{"compound": "Y2AuPd", "space_group": "Fm-3m", "method": "DFT (PBEsol)", "incompressibility [GPa]": 98}
{"compound": "Ba₂CuNiGe₆", "space_group": "Amm2, #38", "system": "at 2 GPa", "method": "r2SCAN+SOC", "N(E) within ~0.2 eV of E_F [states/eV per atom]": 0.319}
{"compound": "Hf4SnPbAs6", "space_group": "I-42m", "system": "-0.8% biaxial strain in the (100) plane", "method": "DFT (PBEsol)", "atomic volume [A^3/atom]": 19.7}
{"compound": "orthorhombic SrCuO₂", "system": "-2% biaxial strain in the (010) plane", "method": "DFT (PBEsol)", "remark": "doubtful: a missing or small moment may come from starting with too little spin, or none", "N(E) within ~0.2 eV of E_F [states/eV per atom]": 0.173}
{"compound": "Ag₃Au₃O₄", "space_group": "R3̄m, #166", "method": "AM05", "calculated bandgap [eV]": 0.00}
{"compound": "Cd₂Hg₂ZnS₅", "space_group": "I4̄m2, #119", "method": "PET-OMat-S (machine-learned potential)", "formation energy per atom [eV/atom]": -0.46}
{"compound": "Rb₂VCl₃F", "space_group": "Immm, #71", "method": "DFT (PBEsol)", "remark": "not the ground state", "maximum local spin moment [μB]": 2.315}
{"compound": "CsHF", "space_group": "C2/m, #12", "system": "+1.5% uniaxial strain along [100]", "method": "CAM-B3LYP", "calculated bandgap [eV]": 10.29}
{"compound": "Sn₄Si₃C", "space_group": "P3m1, #156", "system": "+2.25% biaxial strain in the (0001) plane", "method": "DFT (PBEsol)", "N(E) within ~0.2 eV of E_F [states/eV per atom]": 0.145, "E(ε) − E(0) [meV per atom]": 10.87, "mean in-plane stress (negative in compression) [GPa]": 3.091}
{"compound": "Fr₅CuO₂Po", "space_group": "P4/mmm, #123", "method": "DFT (PBEsol)", "incompressibility [GPa]": 19}
{"compound": "KTaO3", "space_group": "Pm-3m", "method": "HSE06 hybrid DFT", "length of lattice vector a [Å]": 3.988, "ρ_calc [g/cm^3]": 7.017, "mean distance to the closest neighbouring atom [Å]": 2.159, "observed": "a = 3.989 Å (perovskite, cubic, 298 K), density 6.97 g/cm³ (perovskite)"}
{"compound": "monoclinic Cu₂SiS₃", "method": "vdW-DF3-opt1", "atomic volume [A^3/atom]": 17.2}
{"compound": "Au3Cd2", "space_group": "I4/mmm", "system": "on the lattice of Au3Ag2", "method": "PET-OMAD-S (machine-learned potential)", "frequency of the lowest Γ-point optical mode (negative values denote imaginary frequencies) [1/cm]": 47.77}
{"compound": "TaRuN₂", "space_group": "P321, #150", "method": "r2SCAN meta-GGA", "ρ_calc [g/cm^3]": 11.64, "mean distance to the closest neighbouring atom [Å]": 2.032, "length of lattice vector a [Å]": 5.200, "lattice parameter c [Å]": 5.666, "average first-shell bond length around the Ru site [Å]": 2.120}
{"compound": "KMgBiBr₆", "space_group": "P312, #149", "method": "AM05", "orientationally averaged effective hole mass (harmonic average) [m0]": 2.908}
{"compound": "TiZnGa", "space_group": "P6̄m2, #187", "method": "DFT (PBEsol)", "room-temperature resistivity [uOhm cm]": 31.9}
{"compound": "ScAlTa₂O₈", "space_group": "P2/m, #10", "method": "DFT (PBEsol)", "incompressibility [GPa]": 215}
{"compound": "LuWO₄", "space_group": "P2/c, #13", "system": "at 20 GPa", "method": "HSE06 hybrid DFT", "remark": "doubtful: the run may have ended in a false, metastable or unconverged electronic or spin state", "N(E) within ~0.4 eV of E_F [states/eV per atom]": 0.221}
{"compound": "Ti₂SnPtS₈", "space_group": "P3m1, #156", "method": "rVV10", "remark": "doubtful: the gap is so narrow that the bands may be crossed or inverted", "calculated bandgap [eV]": 0.13}
{"compound": "Rb₂HgGeSe₄", "space_group": "I4̄, #82", "method": "HLE17", "electron effective mass m* [m0]": 0.50}
{"compound": "calcium difluoride", "space_group": "Fm3̄m, #225", "method": "DD-r2SCANH", "calculated bandgap [eV]": 12.77, "observed": "band gap 12.5 eV"}
{"compound": "Ca3CdO4", "space_group": "Pmmm", "system": "-1% biaxial strain in the (001) plane", "method": "r2SCAN meta-GGA", "E(ε) − E(0) [meV per atom]": 2.135, "mean in-plane stress (negative in compression) [GPa]": -2.555}
{"compound": "BeZnSi2As4", "space_group": "I-4", "method": "PET-MAD-S 1.6 (machine-learned potential)", "G_H [GPa]": 51.56, "modulus of elasticity (Hill average) [GPa]": 125.4, "second-order elastic constant C11 [GPa]": 120.5, "second-order elastic constant C12 [GPa]": 49.80, "second-order elastic constant C13 [GPa]": 50.09, "second-order elastic constant C33 [GPa]": 121.5}
{"compound": "Li₂CdGeSe₂Te₂", "space_group": "Fmm2, #42", "method": "MACE-MPA-0 (machine-learned potential)", "G_H [GPa]": 11.55, "modulus of elasticity (Hill average) [GPa]": 30.23, "Poisson's ratio (Hill)": 0.308, "polycrystalline longitudinal sound velocity [km s⁻¹]": 3.071, "transverse sound velocity v_t of the polycrystalline aggregate [km s⁻¹]": 1.617, "θ_D from the mean sound velocity [K]": 175.7}
{"compound": "AgCuAl₂Te₄", "space_group": "I4̄, #82", "system": "+1% biaxial strain in the (100) plane", "method": "r2SCAN meta-GGA", "static ε_r": 10.0}
{"compound": "Al₄P₂AsSb", "space_group": "P4̄2m, #111", "method": "DFT (PBEsol)", "transverse sound velocity v_t of the polycrystalline aggregate [km s⁻¹]": 3.425, "θ_D from the mean sound velocity [K]": 398.7}
{"compound": "HfTiSe₂Te₂", "space_group": "Pm, #6", "system": "+1.5% biaxial strain in the (100) plane, other dimensions held", "method": "HISS", "remark": "doubtful", "calculated minimum direct band gap [eV]": 0.378}
{"compound": "Ca2CuO3", "space_group": "Immm", "system": "+1% uniaxial strain along [001]", "method": "r2SCAN meta-GGA", "N(E) within ~0.2 eV of E_F [states/eV per atom]": 0.118, "E(ε) − E(0) [meV per atom]": 0.789, "longitudinal stress in uniaxial tension (+) or compression (−) [GPa]": 2.072}
{"compound": "CsVOBr₄", "space_group": "C2, #5", "method": "r2SCAN meta-GGA", "ω_max(Γ) of the simulation cell [1/cm]": 1068}
{"compound": "ordered Cd₀.₇₅Hg₀.₂₅S", "space_group": "P4̄3m, #215", "method": "HSE03", "calculated bandgap [eV]": 1.45}
{"compound": "KBiSTe", "space_group": "R3m", "method": "DFT-LDA", "incompressibility [GPa]": 37}
{"compound": "ScInSe₂", "space_group": "P6₃/mmc, #194", "system": "+2% biaxial strain in the (0001) plane", "method": "HSE06 hybrid DFT", "frequency of the lowest Γ-point optical mode (negative values denote imaginary frequencies) [1/cm]": 35.40}